Task: estimate the SevenNet-0 (machine-learned potential) result for Pb2ZrSnO6 (I4mm).
Answer: average volume per atom 15 A^3/atom

Q: What does WC give for ScInGa2O6 (Cm)?
A: The computed Eg^dir is 1.813 eV.

Q: What does MACE-MPA-0 (machine-learned potential) give for In3Li5O4 (Cm)?
A: The lowest optical phonon frequency at Γ (imaginary shown as negative) is -77.40 1/cm.

Task: estimate the PET-OMat-S (machine-learned potential) result for Al2PAs (Cm) (-1.6% biaxial strain in the (001) plane).
Answer: strain energy per atom 5.940 meV/atom and ⟨σ∥⟩ (tension positive) -2.774 GPa